Task: estimate the r²SCAN result for Hg3Zn3Se2Te4 (Cm, #8).
Answer: lattice parameter a 16.16 angstrom, b 4.363 angstrom and length of lattice vector c 10.54 angstrom

Task: estimate the PET-OMat-S (machine-learned potential) result for Ni at the Co position (Ni(Co)) in tantalum cobalt silicide Ta2CoSi2 (C2/m, #12) (substituted fraction x = 1/6).
Answer: substitution energy 0.0 eV